diffusion Monte Carlo on cohesion (with LDA's fixed nodes, against r2SCAN) gives perovskite sodium metaantimonate a DMC correction to E_coh of 0.04 eV/atom. diffusion Monte Carlo on cohesion (with LDA's fixed nodes, against r2SCAN+rVV10) predicts that RbTe4 (space group P21/c, #14) has a DMC correction to E_coh of -0.13 eV/atom. diffusion Monte Carlo on cohesion (with LDA's fixed nodes, against r2SCAN) predicts that Na2MgCl4 (space group Pbam, #55) has a DMC correction to E_coh of 0.03 eV/atom. diffusion Monte Carlo on cohesion (with LDA's fixed nodes, against r2SCAN+rVV10) predicts that Rb3HTe (space group Pm-3m, #221) has a DMC correction to E_coh of -0.07 eV/atom. diffusion Monte Carlo on cohesion (with LDA's fixed nodes, against r2SCAN) predicts that CaIF (space group P4/nmm) has a DMC correction to E_coh of 0.03 eV/atom. diffusion Monte Carlo on cohesion (with LDA's fixed nodes, against r2SCAN+rVV10) predicts that Mg3BN3 (space group P63/mmc) has a DMC correction to E_coh of -0.14 eV/atom. diffusion Monte Carlo on cohesion (with LDA's fixed nodes, against r2SCAN) predicts that Ca5Al2Si3O14 (space group C2/c, #15) has a DMC correction to E_coh of -0.11 eV/atom. diffusion Monte Carlo on cohesion (with LDA's fixed nodes, against r2SCAN) gives BeAl2SiN4 (space group I-4, #82) a DMC correction to E_coh of -0.01 eV/atom. diffusion Monte Carlo on cohesion (with LDA's fixed nodes, against r2SCAN) predicts that Ca2ZrSi4O12 (space group P21/m, #11) has a DMC correction to E_coh of 0.04 eV/atom. diffusion Monte Carlo on cohesion (with LDA's fixed nodes, against r2SCAN) predicts that cesium hydroselenate (space group P21/c, #14) has a DMC correction to E_coh of -0.01 eV/atom. diffusion Monte Carlo on cohesion (with LDA's fixed nodes, against r2SCAN) gives Al5Sb3Te3 (space group Pmm2, #25) a DMC correction to E_coh of 0.07 eV/atom. diffusion Monte Carlo on cohesion (with LDA's fixed nodes, against r2SCAN) gives orthorhombic beryllium silicon nitride a DMC correction to E_coh of -0.04 eV/atom. diffusion Monte Carlo on cohesion (with LDA's fixed nodes, against r2SCAN) predicts that rock-salt CaSe (space group Fm-3m) has a DMC correction to E_coh of -0.06 eV/atom. diffusion Monte Carlo on cohesion (with LDA's fixed nodes, against r2SCAN) gives tetragonal lithium metaborate a DMC correction to E_coh of 0.04 eV/atom. diffusion Monte Carlo on cohesion (with LDA's fixed nodes, against r2SCAN+rVV10) predicts that cotunnite-type calcium dihydride (space group Pnma, #62) has a DMC correction to E_coh of -0.13 eV/atom. diffusion Monte Carlo on cohesion (with LDA's fixed nodes, against r2SCAN+rVV10) predicts that Sr2MgTeO6 (space group C2/m) has a DMC correction to E_coh of -0.38 eV/atom. diffusion Monte Carlo on cohesion (with LDA's fixed nodes, against r2SCAN) gives Ba6N3H2Br (space group C2/m, #12) a DMC correction to E_coh of -0.10 eV/atom. diffusion Monte Carlo on cohesion (with LDA's fixed nodes, against r2SCAN) predicts that SrAl2SiO3N2 (space group P212121, #19) has a DMC correction to E_coh of 0.00 eV/atom. diffusion Monte Carlo on cohesion (with LDA's fixed nodes, against r2SCAN+rVV10) gives YAlSe3 (space group Ama2) a DMC correction to E_coh of -0.09 eV/atom. diffusion Monte Carlo on cohesion (with LDA's fixed nodes, against r2SCAN+rVV10) gives Na3Ca3AlAs4 (space group P63mc, #186) a DMC correction to E_coh of -0.22 eV/atom. diffusion Monte Carlo on cohesion (with LDA's fixed nodes, against r2SCAN) predicts that Ca4TeS3 (space group Pm-3m, #221) has a DMC correction to E_coh of -0.16 eV/atom. diffusion Monte Carlo on cohesion (with LDA's fixed nodes, against r2SCAN) predicts that Sb2O5 (space group C2/c) has a DMC correction to E_coh of 0.06 eV/atom. diffusion Monte Carlo on cohesion (with LDA's fixed nodes, against r2SCAN) predicts that LiCaMgSiN3 (space group C2/m) has a DMC correction to E_coh of -0.05 eV/atom. diffusion Monte Carlo on cohesion (with LDA's fixed nodes, against r2SCAN+rVV10) predicts that antifluorite dipotassium telluride has a DMC correction to E_coh of 0.03 eV/atom.